Simulation summary

compound; symmetry; case; method; remark; result; experiment
WTaS₂Se₂; P-6m2; -; optB88-vdW; -; N(E) within ~0.2 eV of E_F 0.450 states/eV per atom; -
hafnium zirconium oxide (Hf₃ZrO₈); C2/m; -1% biaxial strain parallel to (001); r2SCANh; -; theoretical lowest direct band-gap energy E_dir 5.357 eV; -
In₄TeSe₂S; R3m; -2.25% biaxial strain parallel to (0001); MACE-MPA-0+D3(BJ) (machine-learned potential); -; "strain energy E_s 7.191 meV per atom; mean biaxial stress (tension positive) -1.771 GPa"; -
tungsten selenide (WSe₃); P4/nmm; -; DFT (PBE); doubtful; N(E) within ~0.2 eV of E_F 0.321 states/eV per atom; -
RuZr3Ni2Si3; P3m1; -; SevenNet-0 (machine-learned potential); without LO-TO splitting; highest Γ-point phonon frequency 316 1/cm; -
rock-salt RbBr; Fm-3m; uniaxial strain ∥ [001]: -3%; HSE06@PBE; -; theoretical lowest direct band-gap energy E_dir 5.474 eV; unstrained RbBr (rocksalt, Fm-3m): band gap 7.4 eV
Ga₂NP; P3m1; uniaxial strain ∥ [0001]: +2.4%; r2SCAN meta-GGA; -; V/N 15.8 Å³ per atom; -
Tm-Cu-In compound TmCu₂In; Fm-3m; -; DFT (PBE); -; "N(E) within ~0.2 eV of E_F 3.345 states/eV per atom; mean Fermi speed 0.941 10⁵ m/s; near-E_F spin polarization -85.44 %; largest local spin magnetic moment μ_spin 1.409 Bohr magnetons"; -